According to LDA, In2AlPAs2 (No. 8) (+1.6% uniaxial strain along [010], other dimensions held) has a reciprocal of the direction-averaged inverse hole effective mass of 0.115 mₑ, a strain-induced change in total energy of 2.101 meV/atom and a σ (uniaxial, tension positive) of 1.906 GPa.
According to PBE, ordered MoSe0.5Te1.5 (No. 156) (-0.75% biaxial strain in the (0001) plane) has a reciprocal of the direction-averaged inverse hole effective mass of 1.528 mₑ.
According to LDA, InPO3 (No. 160) has a reciprocal of the direction-averaged inverse hole effective mass of 0.936 mₑ, an elastic stiffness coefficient c11 of 173.3 GPa, an elastic stiffness coefficient c12 of 57.91 GPa, an elastic stiffness coefficient c13 of 76.19 GPa and an elastic stiffness coefficient c33 of 235.0 GPa.
According to PBEsol, Ga3Al3P2As4 (No. 156) (+3.38% shear strain between [1-100] and [0001]) has a reciprocal of the direction-averaged inverse hole effective mass of 0.204 mₑ, a strain-induced change in total energy of 2.676 meV/atom and a tangential stress of 1.156 GPa.
At the LDA level, CsRbSnCl6 (No. 216) (remark: doubtful) shows a reciprocal of the direction-averaged inverse hole effective mass of 1.246 mₑ.
At the rev-vdW-DF2 level, Ge4SSe2Te (No. 6) (+1% biaxial strain in the (001) plane) shows a reciprocal of the direction-averaged inverse hole effective mass of 0.662 mₑ, a strain-induced change in total energy of 1.205 meV/atom and an average in-plane normal stress (+ tensile, − compressive) of 0.828 GPa.
At the PBE+D3(BJ) level, Al4S3Se3 (P2/m) (+1.5% uniaxial strain along [100]) (remark: doubtful) shows a reciprocal of the direction-averaged inverse hole effective mass of 0.571 mₑ.
According to revPBE+SOC, Mg2Zn2S3Se (No. 156) has a reciprocal of the direction-averaged inverse hole effective mass of 0.610 mₑ.
At the PBEsol level, ordered Ge0.5Si2.5N4 (No. 82) (+0.8% biaxial strain in the (001) plane) (remark: doubtful) shows a reciprocal of the direction-averaged inverse hole effective mass of 1.305 mₑ.
At the AM05 level, YSc2InN4 (No. 25) (+2% biaxial strain in the (001) plane) shows a reciprocal of the direction-averaged inverse hole effective mass of 0.350 mₑ.
According to PBEsol, LuGa2AlO6 (R3) has a reciprocal of the direction-averaged inverse hole effective mass of 1.957 mₑ.
According to PBE, Pb2AlTaO6 (Fm-3m) has a reciprocal of the direction-averaged inverse hole effective mass of 0.464 mₑ, a Hill shear modulus of 88.71 GPa, a Young's modulus (Voigt–Reuss–Hill average) of 227.0 GPa, an elastic stiffness coefficient c11 of 261.1 GPa and an elastic stiffness coefficient c12 of 127.0 GPa.
At the GLLB-SC level, ordered Ge0.5Si0.5O2 (No. 65) (+2% uniaxial strain along [100]) shows a reciprocal of the direction-averaged inverse hole effective mass of 1.663 mₑ.
At the GLLB-SC level, LiBiTi2O6 (R3) (+3% biaxial strain in the (0001) plane) shows a reciprocal of the direction-averaged inverse hole effective mass of 2.120 mₑ.
At the PBE level, MgCdSn2O6 (No. 146) shows a reciprocal of the direction-averaged inverse hole effective mass of 2.226 mₑ.
At the LDA level, sodium sulphide (No. 194) (at 8 GPa) shows a reciprocal of the direction-averaged inverse hole effective mass of 0.513 mₑ.
At the PBE level, Si2P2O (No. 36) (+2% biaxial strain in the (001) plane) shows a reciprocal of the direction-averaged inverse hole effective mass of 0.963 mₑ, a strain-induced change in total energy of 5.419 meV/atom and an average in-plane normal stress (+ tensile, − compressive) of 2.264 GPa.
At the LDA level, Cs6S2ICl (No. 187) shows a reciprocal of the direction-averaged inverse hole effective mass of 3.193 mₑ.
According to PW91, Li2CaGeO4 (I-42m) (remark: doubtful) has a reciprocal of the direction-averaged inverse hole effective mass of 3.053 mₑ.
According to LDA, a nanosheet of ZrTiSeS3O2 (+1% biaxial strain in its plane) has a reciprocal of the direction-averaged inverse hole effective mass of 0.304 mₑ.
According to revTPSS, BaMgOS (R3m) has a reciprocal of the direction-averaged inverse hole effective mass of 0.705 mₑ.
At the PBEsol level, LaYAl2O6 (No. 121) (+2% biaxial strain in the (100) plane) shows a reciprocal of the direction-averaged inverse hole effective mass of 0.964 mₑ, a strain-induced change in total energy of 10.85 meV/atom and an average in-plane normal stress (+ tensile, − compressive) of 8.061 GPa.
At the PBE level, HfTiN2O (Cm) shows a reciprocal of the direction-averaged inverse hole effective mass of 0.818 mₑ.
At the PBEsol level, WMoO6 (P4/n) (-2% uniaxial strain along [100]) (remark: doubtful) shows a reciprocal of the direction-averaged inverse hole effective mass of 1.202 mₑ.
According to PBEsol, Ba2LaNbO6 (No. 12) (+1% biaxial strain in the (001) plane) has a reciprocal of the direction-averaged inverse hole effective mass of 1.583 mₑ, a strain-induced change in total energy of 1.546 meV/atom and an average in-plane normal stress (+ tensile, − compressive) of 1.698 GPa.
According to GLLB-SC, Ga3PAs2 (No. 25) (+3% biaxial strain in the (100) plane) has a reciprocal of the direction-averaged inverse hole effective mass of 0.124 mₑ.
According to LDA+U, CdSO4 (Cmcm) (on the lattice of MgSO4) has a reciprocal of the direction-averaged inverse hole effective mass of 1.281 mₑ.
According to LDA, W2Mo2S3Te5 (No. 6) (+1.5% uniaxial strain along [100], other dimensions held) has a reciprocal of the direction-averaged inverse hole effective mass of 1.808 mₑ.
According to revPBE, elpasolite Rb2NaYF6 (remark: doubtful) has a reciprocal of the direction-averaged inverse hole effective mass of 5.158 mₑ.
At the r2SCAN level, Sc2InGaO6 (No. 146) (-1.5% uniaxial strain along [1-100]) (remark: doubtful) shows a reciprocal of the direction-averaged inverse hole effective mass of 1.778 mₑ.
At the GLLB-SC level, ordered Hf0.25Ti0.75O2 (No. 12) (+2.4% shear strain between [001] and [010]) shows a reciprocal of the direction-averaged inverse hole effective mass of 2.528 mₑ.
At the r2SCAN+rVV10 level, ordered Sn0.625Ge0.375O (No. 44) (+2.25% biaxial strain in the (001) plane, other dimensions held) (remark: doubtful) shows a reciprocal of the direction-averaged inverse hole effective mass of 1.450 mₑ.